With DFT-r2SCAN, we obtain for NiSc₃Si₆ (Amm2, orthorhombic) a volume of 16.2 Å³ per atom.
With r2SCAN+rVV10, we obtain for Cs3SrBr5 (C2/c) a ΔH_f of -2.17 eV atom⁻¹.